DFT results

According to rVV10, zirconium palladium sulfide (ZrPdS4) (P2/m) (-1.2% equibiaxial strain in (100)) (remark: without LO-TO splitting) has a highest Γ-point phonon frequency of 326 1/cm.
According to r2SCAN+rVV10, the Cu-Ni-Bi compound Cu2NiBi (Fm-3m) (remark: without LO-TO splitting) has a highest Γ-point phonon frequency of 162 1/cm.
At the PET-OMat-S (machine-learned potential) level, the Ti-Sn compound Ti3Sn (Fm-3m) (remark: without LO-TO splitting) shows a highest Γ-point phonon frequency of 243 1/cm.
At the PET-OMAD-S (machine-learned potential) level, In6PN5 (P31m) (remark: without LO-TO splitting) shows a highest Γ-point phonon frequency of 560 1/cm.